Computed values

| compound | space group | system | method | result |
|---|---|---|---|---|
| Ca2LaBi5 | I4/mmm | - | r²SCAN+rVV10 | interband ε2 (3 eV) 15; interband ε2 (5 eV) 6.3 |
| LaMoO4 | C2/c | - | r²SCAN+U | largest spin moment within a sphere 0.48 μB |
| SnSO4 | Pnma | - | GW (G0W0 from r²SCAN) | calculated least direct gap 6.72 eV; quasiparticle weight at valence top 0.81; quasiparticle weight at conduction bottom 0.84; calculated band gap with spin-orbit coupling 6.52 eV; calculated least direct gap with spin-orbit coupling 6.68 eV |
| CaAgAuZn2 | Imm2 | - | DFT-r2SCAN | states at the Fermi level per eV per atom of its element (Ca 3d) 0.43; states at the Fermi level per eV per atom of its element (Ag 4d) 0.038; states at the Fermi level per eV per atom of its element (Au 5d) 0.046; states at the Fermi level per eV per atom of its element (Zn 3d) 0.006 |
| ScRh3Ga2 | P-3m1 | - | DFT-r2SCAN | colour CIELAB (L*) 74; colour CIELAB (a*) 0.00; colour CIELAB (b*) 4; colour CIELAB (C*) 4 |
| ScZrV2O6 | P1 | - | DFT-HSE06 | calculated least direct gap 1.80 eV |
| Bi3SbTe6 | R-3m | - | r²SCAN+rVV10 shifted to the HSE06 gap | refractive index at long wavelengths 5.23; electronic permittivity 27.3; refractive index at 589 nm 6.72; birefringence at long wavelengths 0.298; birefringence at 589 nm 1.397; onset of direct absorption at 1 per μm 0.96 eV |
| Zn7Al | I4/mmm | - | DFT-r2SCAN | volume 15 Å³/atom |
| Zr3Pt4Zn2 | C2/m | - | DFT-r2SCAN | permittivity at 633 nm (ε1) 0.14; permittivity at 633 nm (ε2) 18 |
| BaMgIrIn2 | P4/mmm | 193Ir Mössbauer spectrum | DFT-r2SCAN | isomer shift against Ir metal (Ir) -0.10 mm/s |
| Ba2CoMoO6 | Fm-3m | - | r²SCAN+U | formation energy -2.5 eV/atom |
| PdSe6Cl2 | P21/c | - | DFT-HSE06 | calculated least direct gap 1.94 eV; calculated band gap with spin-orbit coupling 1.90 eV |
| Cs4H2S | I-42d | - | r²SCAN+rVV10 shifted to the HSE06 gap | onset of direct absorption at 1 per μm 3.82 eV; calculated onset above band gap 0.21 eV; onset of direct absorption at 10 per μm 3.97 eV; direct absorption at 589 nm 0.00 per μm; efficiency of an ideal solar cell 0.5 μm thick by direct absorption 0.2 % |
| RaVF6 | C2/m | - | r²SCAN+U shifted to the HSE06 gap | refractive index at 589 nm (at 31° from a) 1.61; refractive index at 589 nm (along b) 1.62; refractive index at 589 nm (at 44° from c) 1.64 |
| BaWO4 | I41/amd | - | DFT-r2SCAN | volume 19 Å³/atom |
| Li4TlBiO6 | C2 | - | DFT-r2SCAN | electrons per atom (filled shells, Tl 6s) 0.8; band centre from the valence band top (filled shells, Tl 6s) -5.24 eV; electrons per atom (filled shells, Tl 6p) 0.7; band centre from the valence band top (filled shells, Tl 6p) -2.74 eV; electrons per atom (filled shells, Bi 6s) 1.0; band centre from the valence band top (filled shells, Bi 6s) -8.19 eV |
| TlIn(CO3)2 | C2/c | - | DFT-r2SCAN | bulk modulus 57 GPa |
| Na3MnSc2Se6 | C2/m | - | DFT-r2SCAN | nearest neighbours (Mn–Se) 2.55 Å; nearest neighbours (Sc–Se) 2.69 Å; nearest neighbours (Na–Se) 2.93 Å |
| NbH10C4OS2Cl3 | P1 | - | r²SCAN+rVV10 | mean Bader charge (Nb) 2.43 e; mean Bader charge (H) 0.08 e; mean Bader charge (C) -0.12 e; mean Bader charge (O) -0.89 e; mean Bader charge (S) -0.05 e; mean Bader charge (Cl) -0.60 e |
| Fr4CoO4 | C2/m | - | r²SCAN+U+rVV10 | magnetic moment 0.0 μB/atom |
| Ce(SH)2Cl | P21/m | - | DFT-r2SCAN | mean Bader charge (Ce) 2.01 e; mean Bader charge (H) -0.03 e; mean Bader charge (S) -0.60 e; mean Bader charge (Cl) -0.74 e |
| epsilon-AuSn2 | - | - | DFT-r2SCAN | electrons per atom (filled shells, Au 5d) 9.6; band centre from the Fermi level (filled shells, Au 5d) -5.29 eV; electrons per atom (filled shells, Sn 5s) 1.6; band centre from the Fermi level (filled shells, Sn 5s) -7.07 eV; electrons per atom (filled shells, Sn 5p) 2.5; band centre from the Fermi level (filled shells, Sn 5p) -3.13 eV |
| CaPt3 | R-3m | - | DFT-r2SCAN | electrons per atom (filled shells, Pt 5d) 9.1; band centre from the Fermi level (filled shells, Pt 5d) -3.31 eV |
| Ca2Au3Sb | Fmmm | - | DFT-r2SCAN | resistivity times mean free path along worst axis 163 ×10⁻¹⁶ Ω m² |
| KCuPO4·H2O | P21/c | - | DFT-r2SCAN | hole mass (along b) 12 m_e; hole mass (along c) 12 m_e |
| ordered Cs0.5Na0.5BaI3 | R3 | - | r²SCAN+rVV10 | calculated band gap 4.5 eV |
| Cm4O3Br4 | Pmm2 | - | r²SCAN+rVV10 shifted to the HSE06 gap | refractive index at long wavelengths 2.38; electronic permittivity 5.69; refractive index at 589 nm 2.85; birefringence at long wavelengths 0.194; birefringence at 589 nm 0.512; onset of direct absorption at 1 per μm 1.75 eV |
| NaMoSi2O6 | C2/c | - | r²SCAN+U | energy above hull 65 meV/atom; density 4.05 g/cm³ |
| Zr2V3Al | R-3m | - | DFT-r2SCAN | volume 17 Å³/atom |
| Ti4O | Pmmm | - | DFT-r2SCAN | elastic constant (C11) 246 GPa; elastic constant (C12) 55.7 GPa; elastic constant (C13) 83.0 GPa; elastic constant (C22) 321 GPa; elastic constant (C23) 80.3 GPa; elastic constant (C33) 311 GPa |
| CsBaPO4 | P21/m | - | DFT-HSE06 | calculated least direct gap 6.28 eV; calculated band gap with spin-orbit coupling 6.21 eV |
| BaInGaF6 | P3m1 | - | r²SCAN shifted to the HSE06 gap | refractive index at 589 nm (across c) 1.77; refractive index at 589 nm (along c) 1.73 |